Relaxed structures from a DFT study of Os on Pt's site at the 1/2⟨110⟩ 60° dislocation in Pt (Fm-3m)

They can include metastable forms and reference structures, such as a clean host or a free molecule. Learned potentials proposed many of the starting structures, and made any amorphous part.

The defect in the dipole's cell (OsPt629), relaxed in PBEsol with the first 432 atoms held:
630
Lattice="42.2779 0 -0.6929 1.1936 27.1104 0.6847 0 0 8.3149" pbc="T T T"
Pt 24.826 0.915 -0.37
Pt 29.762 0.766 -0.285
Pt 19.886 1.14 -0.294
Pt 26.504 3.087 -0.287
Pt 14.929 1.365 -0.198
Pt 28.166 5.28 -0.194
Pt 23.306 5.441 -0.23
Pt 25.012 7.633 -0.173
Pt 31.406 2.979 -0.138
Pt 41.211 3.319 -0.053
Pt 34.724 0.798 -0.013
Pt 39.685 1.034 0.012
Pt 36.293 3.096 -0.031
Pt 23.578 12.271 -0.046
Pt 20.491 14.74 0.061
Pt 22.11 16.962 0.119
Pt 6.497 8.136 0.16
Pt 23.827 19.183 0.162
Pt 19.104 19.406 0.208
Pt 25.807 21.382 0.175
Pt 20.867 21.591 0.25
Pt 27.601 23.53 0.167
Pt 29.29 25.69 0.233
Pt 3.283 10.302 0.276
Pt 22.611 23.738 0.27
Pt 24.325 25.874 0.278
Pt 1.832 7.935 0.397
Pt 19.376 26.111 0.375
Pt 3.902 3.552 0.641
Pt 0.425 5.613 0.55
Pt 34.325 25.638 0.584
Pt 2.385 1.282 0.67
Pt 5.384 5.79 0.67
Pt 7.409 1.505 0.841
Pt 42.799 23.824 0.782
Pt 39.347 25.862 0.753
Pt 27.291 0.828 1.023
Pt 22.359 1.022 1.047
Pt 17.409 1.259 1.143
Pt 24.053 3.176 1.091
Pt 12.444 1.446 1.191
Pt 28.954 3.017 1.151
Pt 19.124 3.394 1.151
Pt 9.064 3.68 1.159
Pt 25.738 5.352 1.16
Pt 20.866 5.542 1.173
Pt 15.929 5.752 1.247
Pt 22.625 7.728 1.214
Pt 32.248 0.738 1.261
Pt 33.849 3.011 1.324
Pt 14.135 3.605 1.255
Pt 10.762 5.854 1.346
Pt 17.899 7.949 1.26
Pt 13.284 8.148 1.343
Pt 24.306 9.941 1.27
Pt 19.616 10.17 1.302
Pt 37.2 0.908 1.405
Pt 42.171 1.156 1.377
Pt 38.747 3.204 1.353
Pt 8.763 8.133 1.436
Pt 14.958 10.408 1.369
Pt 21.236 12.392 1.36
Pt 16.558 12.638 1.411
Pt 22.828 14.614 1.423
Pt 2.049 26.11 1.411
Pt 7.009 26.345 1.436
Pt 10.299 10.499 1.458
Pt 11.866 12.784 1.473
Pt 18.149 14.861 1.467
Pt 13.451 15.044 1.499
Pt 8.742 15.061 1.545
Pt 19.773 17.083 1.526
Pt 15.062 17.283 1.539
Pt 10.327 17.362 1.539
Pt 7.154 19.589 1.536
Pt 3.893 21.74 1.505
Pt 8.726 21.892 1.52
Pt 5.439 24.047 1.453
Pt 5.625 10.413 1.583
Pt 7.17 12.741 1.56
Pt 4.032 14.919 1.631
Pt 5.595 17.263 1.58
Pt 21.477 19.298 1.577
Pt 2.381 19.417 1.591
Pt 16.719 19.502 1.596
Pt 11.931 19.631 1.558
Pt 23.322 21.483 1.603
Pt 13.566 21.857 1.617
Pt 25.098 23.625 1.606
Pt 10.327 24.161 1.561
Pt 26.805 25.769 1.621
Pt 4.186 8.041 1.68
Pt 18.426 21.693 1.653
Pt 20.14 23.853 1.695
Pt 15.229 24.049 1.711
Pt 31.791 25.648 1.723
Pt 21.849 25.993 1.715
Pt 11.971 26.372 1.709
Pt 16.908 26.219 1.792
Pt 2.878 5.714 1.933
Pt 1.406 3.435 2.005
Pt 4.893 1.414 2.082
Pt 36.84 25.73 2.113
Pt 41.839 25.987 2.124
Pt 6.46 3.672 2.175
Pt 24.826 0.915 2.402
Pt 29.762 0.766 2.487
Pt 19.886 1.14 2.478
Pt 9.943 1.492 2.474
Pt 26.504 3.087 2.484
Pt 21.594 3.28 2.498
Pt 23.306 5.441 2.541
Pt 14.929 1.365 2.573
Pt 31.406 2.979 2.634
Pt 16.637 3.508 2.587
Pt 28.166 5.28 2.577
Pt 18.411 5.65 2.59
Pt 8.079 5.824 2.644
Pt 25.012 7.633 2.599
Pt 20.252 7.835 2.617
Pt 36.293 3.096 2.741
Pt 41.211 3.319 2.719
Pt 11.615 3.668 2.662
Pt 13.394 5.828 2.683
Pt 15.576 8.061 2.684
Pt 21.955 10.049 2.667
Pt 17.285 10.295 2.717
Pt 23.578 12.271 2.726
Pt 34.724 0.798 2.759
Pt 39.685 1.034 2.783
Pt 11.017 8.177 2.773
Pt 12.629 10.482 2.798
Pt 18.898 12.518 2.77
Pt 14.214 12.732 2.826
Pt 20.491 14.74 2.833
Pt 2.986 23.939 2.84
Pt 4.534 26.236 2.789
Pt 6.497 8.136 2.932
Pt 7.97 10.47 2.898
Pt 9.519 12.784 2.899
Pt 15.803 14.967 2.87
Pt 11.096 15.078 2.904
Pt 22.11 16.962 2.891
Pt 17.423 17.193 2.923
Pt 7.96 17.331 2.938
Pt 12.695 17.344 2.923
Pt 23.827 19.183 2.934
Pt 4.767 19.512 2.939
Pt 9.541 19.634 2.925
Pt 25.807 21.382 2.947
Pt 1.466 21.637 2.916
Pt 6.312 21.83 2.886
Pt 11.142 21.902 2.95
Pt 27.601 23.53 2.939
Pt 7.883 24.131 2.87
Pt 9.486 26.403 2.935
Pt 3.283 10.302 3.048
Pt 4.817 12.664 3.001
Pt 6.387 15.004 2.968
Pt 3.231 17.173 3.01
Pt 19.104 19.406 2.98
Pt 14.325 19.58 2.967
Pt 20.867 21.591 3.021
Pt 15.994 21.783 3.035
Pt 22.611 23.738 3.042
Pt 12.779 24.121 3.044
Pt 29.29 25.69 3.004
Pt 24.325 25.874 3.05
Pt 17.681 23.958 3.103
Pt 19.376 26.111 3.147
Pt 1.832 7.935 3.169
Pt 14.443 26.308 3.173
Pt 0.425 5.613 3.322
Pt 2.385 1.282 3.441
Pt 3.902 3.552 3.412
Pt 5.385 5.79 3.442
Pt 34.325 25.638 3.356
Pt 39.347 25.862 3.524
Pt 7.409 1.505 3.613
Pt 42.799 23.824 3.553
Pt 27.291 0.828 3.794
Pt 22.359 1.022 3.818
Pt 17.409 1.259 3.915
Pt 28.954 3.017 3.923
Pt 24.053 3.176 3.863
Pt 19.124 3.394 3.923
Pt 9.064 3.68 3.931
Pt 25.738 5.352 3.931
Pt 20.866 5.543 3.944
Pt 32.248 0.738 4.032
Pt 12.444 1.446 3.963
Pt 14.135 3.605 4.027
Pt 15.929 5.752 4.018
Pt 22.625 7.728 3.986
Pt 17.9 7.949 4.032
Pt 24.306 9.941 4.042
Pt 42.171 1.156 4.149
Pt 33.849 3.011 4.096
Pt 38.747 3.204 4.125
Pt 10.763 5.854 4.118
Pt 13.284 8.148 4.114
Pt 19.616 10.17 4.074
Pt 14.958 10.408 4.14
Pt 21.236 12.392 4.132
Pt 37.2 0.908 4.177
Pt 8.763 8.133 4.208
Pt 10.299 10.499 4.23
Pt 16.558 12.638 4.183
Pt 11.866 12.784 4.245
Pt 22.828 14.614 4.195
Pt 18.149 14.861 4.239
Pt 5.439 24.047 4.225
Pt 2.049 26.11 4.182
Pt 7.009 26.345 4.208
Pt 7.17 12.741 4.331
Pt 13.451 15.044 4.271
Pt 8.742 15.061 4.316
Pt 19.773 17.083 4.298
Pt 15.062 17.283 4.311
Pt 10.327 17.362 4.311
Pt 21.477 19.298 4.349
Pt 7.153 19.589 4.308
Pt 11.931 19.631 4.33
Pt 3.893 21.74 4.277
Pt 8.726 21.892 4.292
Pt 10.327 24.161 4.332
Pt 5.625 10.413 4.355
Pt 4.032 14.919 4.403
Pt 5.595 17.263 4.352
Pt 2.381 19.417 4.362
Pt 16.719 19.502 4.367
Pt 23.322 21.483 4.375
Pt 18.426 21.693 4.425
Pt 13.566 21.857 4.389
Pt 25.097 23.625 4.377
Pt 26.805 25.769 4.392
Pt 4.186 8.041 4.452
Pt 20.14 23.853 4.467
Pt 15.229 24.049 4.482
Pt 31.791 25.648 4.495
Pt 21.849 25.992 4.487
Pt 11.971 26.372 4.48
Pt 16.908 26.219 4.564
Pt 2.878 5.714 4.705
Pt 1.406 3.435 4.777
Pt 4.894 1.414 4.854
Pt 6.46 3.672 4.947
Pt 36.84 25.729 4.884
Pt 41.839 25.987 4.895
Pt 24.826 0.915 5.174
Pt 19.886 1.14 5.25
Pt 9.943 1.492 5.246
Pt 29.762 0.766 5.259
Pt 14.929 1.365 5.345
Pt 26.504 3.087 5.256
Pt 21.594 3.28 5.27
Pt 28.166 5.28 5.349
Pt 23.306 5.441 5.313
Pt 31.406 2.979 5.406
Pt 16.638 3.508 5.359
Pt 11.615 3.668 5.433
Pt 18.412 5.65 5.362
Pt 8.079 5.824 5.416
Pt 25.012 7.633 5.37
Pt 20.252 7.835 5.389
Pt 21.955 10.049 5.439
Pt 34.724 0.798 5.53
Pt 36.293 3.096 5.513
Pt 41.211 3.319 5.491
Pt 13.394 5.828 5.455
Pt 15.576 8.061 5.456
Pt 11.017 8.177 5.545
Pt 17.285 10.295 5.489
Pt 23.578 12.271 5.498
Pt 18.898 12.518 5.542
Pt 39.685 1.034 5.555
Pt 12.629 10.482 5.569
Pt 14.214 12.732 5.597
Pt 20.491 14.74 5.604
Pt 15.803 14.967 5.641
Pt 2.986 23.939 5.612
Pt 7.883 24.131 5.642
Pt 4.534 26.236 5.56
Pt 6.497 8.136 5.703
Pt 7.97 10.47 5.67
Pt 9.519 12.784 5.67
Pt 6.387 15.004 5.739
Pt 11.096 15.078 5.675
Pt 22.11 16.962 5.663
Pt 17.423 17.193 5.695
Pt 7.96 17.331 5.71
Pt 12.695 17.344 5.695
Pt 23.827 19.183 5.705
Pt 4.767 19.512 5.711
Pt 9.541 19.634 5.697
Pt 14.325 19.58 5.739
Pt 25.806 21.382 5.718
Pt 1.465 21.637 5.688
Pt 6.312 21.83 5.658
Pt 11.142 21.902 5.722
Pt 27.6 23.529 5.711
Pt 9.486 26.403 5.706
Pt 3.283 10.302 5.819
Pt 4.817 12.664 5.772
Pt 3.231 17.173 5.782
Pt 19.104 19.406 5.751
Pt 20.867 21.591 5.793
Pt 15.994 21.783 5.807
Pt 22.61 23.738 5.813
Pt 12.779 24.121 5.815
Pt 29.29 25.69 5.776
Pt 24.325 25.874 5.822
Pt 1.832 7.935 5.94
Pt 17.68 23.958 5.875
Pt 19.376 26.111 5.919
Pt 14.443 26.308 5.944
Pt 0.425 5.613 6.093
Pt 34.325 25.638 6.127
Pt 2.385 1.282 6.213
Pt 3.902 3.552 6.184
Pt 5.385 5.79 6.213
Pt 42.799 23.824 6.325
Pt 39.347 25.862 6.296
Pt 7.409 1.505 6.384
Pt 27.291 0.828 6.566
Pt 22.359 1.022 6.59
Pt 24.053 3.176 6.634
Pt 17.409 1.259 6.687
Pt 12.444 1.446 6.735
Pt 28.954 3.017 6.695
Pt 19.124 3.394 6.695
Pt 9.064 3.68 6.702
Pt 25.738 5.352 6.703
Pt 20.866 5.543 6.716
Pt 32.248 0.738 6.804
Pt 14.135 3.605 6.798
Pt 15.929 5.752 6.79
Pt 22.625 7.728 6.758
Pt 17.9 7.949 6.803
Pt 24.306 9.941 6.814
Pt 19.616 10.17 6.846
Pt 37.2 0.908 6.948
Pt 42.171 1.156 6.921
Pt 33.849 3.011 6.867
Pt 38.747 3.204 6.897
Pt 10.762 5.854 6.889
Pt 13.284 8.148 6.886
Pt 14.958 10.408 6.912
Pt 21.236 12.392 6.904
Pt 8.763 8.133 6.98
Pt 10.299 10.499 7.002
Pt 16.558 12.638 6.954
Pt 11.866 12.784 7.017
Pt 22.828 14.614 6.966
Pt 18.149 14.861 7.011
Pt 13.451 15.044 7.042
Pt 3.893 21.74 7.048
Pt 5.439 24.047 6.996
Pt 2.049 26.11 6.954
Pt 7.009 26.345 6.979
Pt 5.625 10.413 7.126
Pt 7.17 12.741 7.103
Pt 8.742 15.061 7.088
Pt 19.773 17.083 7.07
Pt 5.595 17.263 7.123
Pt 15.062 17.283 7.083
Pt 10.327 17.362 7.083
Pt 21.477 19.298 7.12
Pt 2.381 19.417 7.134
Pt 16.719 19.502 7.139
Pt 7.153 19.589 7.08
Pt 11.931 19.631 7.101
Pt 23.322 21.483 7.147
Pt 8.726 21.892 7.063
Pt 25.097 23.625 7.149
Pt 10.327 24.161 7.104
Pt 4.186 8.041 7.224
Pt 4.032 14.919 7.174
Pt 18.426 21.693 7.196
Pt 13.566 21.857 7.16
Pt 20.14 23.853 7.239
Pt 26.805 25.769 7.164
Pt 15.229 24.049 7.254
Pt 31.791 25.648 7.266
Pt 21.849 25.992 7.259
Pt 16.908 26.219 7.336
Pt 11.971 26.372 7.252
Pt 1.406 3.435 7.549
Pt 2.878 5.714 7.477
Pt 4.893 1.414 7.625
Pt 6.46 3.672 7.718
Pt 36.84 25.729 7.656
Pt 41.839 25.987 7.667
Pt 9.943 1.492 8.018
Pt 21.594 3.28 8.042
Pt 16.637 3.508 8.131
Pt 18.411 5.65 8.134
Pt 11.615 3.668 8.205
Pt 8.079 5.824 8.187
Pt 13.393 5.828 8.227
Pt 20.252 7.835 8.16
Pt 15.576 8.061 8.227
Pt 21.955 10.049 8.211
Pt 11.017 8.177 8.317
Pt 17.285 10.295 8.261
Pt 12.629 10.482 8.341
Pt 18.898 12.518 8.314
Pt 4.533 26.236 8.332
Pt 7.97 10.47 8.442
Pt 14.214 12.732 8.369
Pt 9.519 12.784 8.442
Pt 15.803 14.967 8.413
Pt 11.096 15.078 8.447
Pt 6.312 21.83 8.429
Pt 2.986 23.939 8.384
Pt 7.883 24.131 8.414
Pt 4.817 12.664 8.544
Pt 6.387 15.004 8.511
Pt 17.423 17.193 8.467
Pt 7.96 17.331 8.482
Pt 12.695 17.344 8.467
Pt 4.767 19.512 8.483
Pt 9.541 19.634 8.468
Pt 14.325 19.58 8.511
Pt 1.465 21.637 8.46
Pt 11.142 21.902 8.493
Pt 9.485 26.403 8.478
Pt 3.231 17.173 8.554
Pt 15.994 21.783 8.578
Pt 17.68 23.958 8.647
Pt 12.779 24.121 8.587
Pt 14.443 26.308 8.716
Pt 40.86 10.072 -0.262
Pt 42.399 12.443 -0.333
Pt 39.254 14.581 -0.254
Pt 39.348 7.724 -0.168
Pt 36.135 9.893 -0.156
Pt 37.71 12.215 -0.206
Pt 33.007 5.253 -0.097
Pt 37.837 5.405 -0.082
Pt 29.8 7.508 -0.134
Pt 34.577 7.562 -0.113
Pt 31.41 9.793 -0.116
Pt 26.669 9.854 -0.117
Pt 28.281 12.096 -0.076
Pt 33.004 12.119 -0.122
Pt 29.866 14.359 -0.053
Os 34.553 14.407 -0.134
Pt 25.17 14.495 0.01
Pt 31.416 16.651 -0.037
Pt 32.961 18.995 -0.02
Pt 26.768 16.726 0.052
Pt 28.44 18.989 0.079
Pt 30.987 21.286 0.076
Pt 32.676 23.461 0.272
Pt 36.347 21.343 0.759
Pt 37.828 23.589 0.782
Pt 41.305 21.53 0.871
Pt 39.894 19.207 1.024
Pt 40.053 12.328 1.121
Pt 41.604 14.701 1.065
Pt 38.437 16.836 1.147
Pt 30.591 5.238 1.245
Pt 27.406 7.557 1.227
Pt 41.733 7.829 1.163
Pt 38.5 9.967 1.188
Pt 35.339 12.173 1.217
Pt 36.886 14.471 1.186
Pt 35.419 5.316 1.308
Pt 40.266 5.506 1.277
Pt 32.191 7.513 1.268
Pt 36.961 7.636 1.256
Pt 29.038 9.795 1.271
Pt 33.772 9.826 1.256
Pt 30.637 12.067 1.29
Pt 25.927 12.168 1.324
Pt 32.233 14.358 1.275
Pt 33.765 16.642 1.279
Pt 35.23 18.994 1.255
Pt 27.516 14.404 1.368
Pt 29.095 16.657 1.398
Pt 30.705 18.966 1.421
Pt 24.44 16.838 1.475
Pt 26.149 19.072 1.509
Pt 28.347 21.309 1.509
Pt 30.123 23.471 1.534
Pt 33.655 21.31 1.566
Pt 0.936 10.184 1.744
Pt 2.468 12.557 1.679
Pt 0.867 17.069 1.685
Pt 35.273 23.469 2.022
Pt 40.325 23.708 2.187
Pt 42.272 19.314 2.337
Pt 38.854 21.429 2.26
Pt 42.4 12.442 2.439
Pt 40.859 10.073 2.512
Pt 39.252 14.585 2.518
Pt 40.788 16.957 2.45
Pt 37.541 19.106 2.511
Pt 29.8 7.508 2.637
Pt 39.348 7.725 2.604
Pt 36.132 9.892 2.614
Pt 37.695 12.227 2.567
Pt 34.561 14.4 2.608
Pt 36.107 16.738 2.618
Pt 33.007 5.251 2.674
Pt 37.838 5.401 2.688
Pt 34.579 7.559 2.657
Pt 31.402 9.776 2.656
Pt 26.668 9.853 2.654
Pt 28.279 12.096 2.695
Pt 32.982 12.074 2.656
Pt 29.87 14.353 2.716
Pt 31.431 16.634 2.731
Pt 32.962 18.989 2.749
Pt 25.166 14.496 2.78
Pt 26.767 16.727 2.824
Pt 30.979 21.285 2.849
Pt 28.439 18.988 2.851
Pt 32.674 23.46 3.043
Pt 1.681 14.815 3.075
Pt 36.349 21.354 3.531
Pt 41.306 21.531 3.643
Pt 37.832 23.592 3.553
Pt 41.615 14.703 3.836
Pt 39.897 19.209 3.796
Pt 41.733 7.829 3.935
Pt 40.049 12.332 3.891
Pt 38.448 16.844 3.919
Pt 30.591 5.237 4.016
Pt 40.265 5.506 4.049
Pt 32.191 7.505 4.042
Pt 27.405 7.557 3.999
Pt 36.964 7.627 4.027
Pt 29.033 9.793 4.043
Pt 33.77 9.808 4.029
Pt 38.494 9.97 3.958
Pt 35.336 12.148 4.003
Pt 36.901 14.485 3.972
Pt 35.225 19.014 4.031
Pt 35.418 5.314 4.08
Pt 30.628 12.058 4.062
Pt 25.925 12.167 4.096
Pt 27.506 14.404 4.139
Pt 32.215 14.35 4.062
Pt 33.763 16.665 4.064
Pt 29.098 16.65 4.166
Pt 24.44 16.837 4.247
Pt 30.706 18.96 4.189
Pt 26.149 19.072 4.28
Pt 28.346 21.309 4.281
Pt 33.662 21.318 4.337
Pt 30.122 23.471 4.306
Pt 0.936 10.184 4.515
Pt 2.468 12.558 4.451
Pt 0.868 17.07 4.456
Pt 35.278 23.473 4.795
Pt 38.853 21.429 5.033
Pt 40.325 23.708 4.96
Pt 42.273 19.314 5.11
Pt 42.399 12.442 5.21
Pt 40.79 16.956 5.223
Pt 40.859 10.073 5.28
Pt 37.693 12.229 5.34
Pt 39.251 14.585 5.291
Pt 37.541 19.104 5.281
Pt 33.006 5.252 5.447
Pt 29.8 7.508 5.409
Pt 34.579 7.559 5.431
Pt 39.348 7.725 5.375
Pt 31.402 9.776 5.428
Pt 26.668 9.853 5.427
Pt 36.131 9.895 5.39
Pt 32.981 12.075 5.416
Pt 34.552 14.406 5.435
Pt 36.107 16.738 5.377
Pt 37.838 5.402 5.463
Pt 28.279 12.096 5.467
Pt 29.869 14.355 5.49
Pt 31.43 16.639 5.506
Pt 32.958 18.997 5.526
Pt 25.166 14.496 5.556
Pt 26.767 16.726 5.595
Pt 28.44 18.988 5.621
Pt 30.984 21.286 5.618
Pt 32.675 23.46 5.815
Pt 1.681 14.815 5.851
Pt 36.346 21.344 6.305
Pt 37.829 23.59 6.326
Pt 41.305 21.529 6.415
Pt 41.604 14.701 6.607
Pt 39.894 19.206 6.568
Pt 41.733 7.829 6.706
Pt 38.5 9.968 6.726
Pt 40.052 12.328 6.66
Pt 38.439 16.836 6.691
Pt 30.591 5.238 6.788
Pt 40.266 5.506 6.821
Pt 32.191 7.513 6.815
Pt 27.406 7.557 6.771
Pt 36.961 7.637 6.798
Pt 29.038 9.795 6.816
Pt 33.772 9.825 6.802
Pt 30.637 12.067 6.834
Pt 35.334 12.178 6.79
Pt 32.23 14.362 6.848
Pt 36.884 14.476 6.758
Pt 33.761 16.642 6.845
Pt 35.228 18.992 6.802
Pt 35.419 5.316 6.852
Pt 25.927 12.168 6.868
Pt 27.516 14.404 6.909
Pt 29.095 16.658 6.936
Pt 24.441 16.838 7.019
Pt 30.705 18.968 6.961
Pt 26.149 19.072 7.052
Pt 28.348 21.309 7.053
Pt 33.659 21.311 7.107
Pt 30.122 23.471 7.078
Pt 2.468 12.557 7.223
Pt 0.867 17.069 7.229
Pt 0.936 10.184 7.287
Pt 35.275 23.469 7.566
Pt 40.326 23.709 7.731
Pt 38.853 21.429 7.803
Pt 42.272 19.313 7.881
Pt 40.787 16.957 7.995
Pt 37.539 19.089 8.056
Pt 36.086 16.692 8.156
Pt 1.678 14.815 8.62
